DFT (r2SCAN) predicts that Al2Fe5Si (I4/mmm) has a compression modulus of 153 GPa. r2SCAN+rVV10 predicts that AgUBr6 (C2) has a compression modulus of 17 GPa. DFT (r2SCAN) predicts that GaY4Te3 (Cmmm) has a compression modulus of 60 GPa. DFT (r2SCAN) gives In5S7 (C2/m) a compression modulus of 44 GPa. r2SCAN+rVV10 gives Hf4Zn2N (Fd-3m) a compression modulus of 153 GPa. r2SCAN+rVV10 predicts that VOBr (Pmmn) has a compression modulus of 44 GPa. r2SCAN+rVV10 predicts that Mg2Li3SbO6 (C2/m) has a compression modulus of 113 GPa. r2SCAN+rVV10 predicts that AlIn3N4 (Cm) has a compression modulus of 157 GPa. r2SCAN+rVV10 gives Ba2Sc2Ge2O (I4/mmm) a compression modulus of 45 GPa. DFT (r2SCAN) predicts that GaCoHf (P-62m) has a compression modulus of 156 GPa. r2SCAN+D4 predicts that HgAs2 (P-3m1) has a compression modulus of 25 GPa. r2SCAN+rVV10 predicts that PtBa4O6 (R-3c) has a compression modulus of 92 GPa. r2SCAN+rVV10 predicts that MgBeSn2P4 (I-4) has a compression modulus of 72 GPa. r2SCAN+rVV10 predicts that Rh2Pt3Se10 (C2/m) has a compression modulus of 67 GPa. DFT (r2SCAN) gives Ga7ScGd24O48 (Cm) a compression modulus of 144 GPa. DFT (r2SCAN) predicts that Al2Mn3B2 (Cmmm) has a compression modulus of 119 GPa.